{"formula": "am-In2O3", "case": "In atom (bonded to 5 O; 2.83 Å from the defect) at an O vacancy (charge +2; the missing O was bonded to 4 In; nearest metals In at 2.5 Å, In at 2.6 Å, In at 2.6 Å, In at 2.8 Å and In at 3.3 Å)", "xc": "HSE06 on r²SCAN geometries", "remark": "such values missed their lab check, which had only other elements; a learned potential made the glass", "QCC C_Q for In-115 [MHz]": -256}